Calculated properties

the reaction Ni(tmeda)Cl2* + AlH2* → Ni(tmeda)Cl* + AlH2Cl* on Al/Ni-terminated NiAl(110), tmeda: tetramethylethylenediamine | rev-vdW-DF2 (remark: the saddle is only one stage's, and another may be higher; DFT didn't follow the whole path) | Ni-Cl distance in the transition state (breaking bond): 2.38 Å | Cl-Al distance in the transition state (forming bond): 2.82 Å | magnitude of the transition state's imaginary frequency (rigid slab): 51 cm-1 | net Bader charge on the adsorbate in the transition state: -0.39 e | zero-point correction to the forward barrier: 0.01 eV
reaction Ni(tmeda)Cl2* + Si* → Ni(tmeda)Cl* + SiCl* on Ni-terminated δ-Ni2Si(100) (axes b < a < c), tmeda: tetramethylethylenediamine | rev-vdW-DF2 (remark: the surface itself rearranges) | Ni-Cl distance in the transition state (breaking bond): 2.81 Å | Cl-Si distance in the transition state (forming bond): 2.34 Å | magnitude of the transition state's imaginary frequency (rigid slab): 37 cm-1 | net Bader charge on the adsorbate in the transition state: 0.03 e | zero-point correction to the forward barrier: -0.05 eV